{"compound": "rhombohedral Y₃O₃S", "space_group": "R3̄", "method": "r²SCAN", "in-plane (ab) hole effective mass [m_e]": 3.0, "hole eff. mass (c direction) [m_e]": 6.9}
{"compound": "monoclinic Pb₂CuCl₆", "space_group": "P2₁/c", "method": "r2SCAN+rVV10", "hole effective mass along a direction 16° from [101̄] [m_e]": 5.3, "hole mass along the b-axis [m_e]": 7.3, "hole effective mass along a direction 19° from [101] [m_e]": 16}
{"compound": "monoclinic MgV₃I₈", "space_group": "C2/m", "method": "r2SCAN+U+rVV10", "effective mass of holes at 4° to the bc-plane normal [m_e]": 7.9, "hole mass along the b-axis [m_e]": 9.4, "hole mass 4° off the c-axis [m_e]": 16}
{"compound": "trigonal Rb₃Am(PO₄)₂", "space_group": "P3̄m1", "method": "r²SCAN", "in-plane (ab) hole effective mass [m_e]": 20}